With HSE06, we obtain for C_O–Sn_Hf in monoclinic HfO2 (charge -1, spin 1/2, on the O site with 4 Hf at a mean 2.20 Å, about C1 symmetry, nucleus: O with 3 Hf at 2.08 to 2.26 Å and 1 Sn at 2.34 Å, 2.71 Å from the atom with the most spin) (remark: this charge is never the stable one) a local p-channel spin population (PAW-sphere projection) of 0.018 electrons. With HSE06, we obtain for Cl on O's site next to N on O's site in β-Ga2O3 [C2/m] (charge +1, spin 1/2, on the O site with 3 Ga at a mean 1.91 Å and the O site with 3 Ga at a mean 1.87 Å, about C1 symmetry, nucleus: O with 3 Ga at 1.84 to 1.97 Å, 2.67 Å from the atom with the most spin) a local p-channel spin population (PAW-sphere projection) of 0.046 electrons. With HSE06, we obtain for F_O–F_i in m-ZrO2 (charge +1, spin 1/2, on the O site with 3 Zr at a mean 2.09 Å, about C1 symmetry, nucleus: O with 1 F at 2.09 Å and 3 Zr at 2.16 to 2.29 Å, with the most spin) a local p-channel spin population (PAW-sphere projection) of 0.656 electrons.